Computed values

Compound	Symmetry	Case	Method	Surface energy per unit area [J/m²]
W9C4	R32	(10-12) surface	DFT-r2SCAN	3.2
BaSb2Te4	Pnma	(111) surface	r²SCAN+rVV10	0.4
(010) NiGa16Sn7O40 surface	No. 25	no spin	DFT-r2SCAN	1.0
SmEr3S6	P21/m	(10-3) surface	DFT-r2SCAN	0.8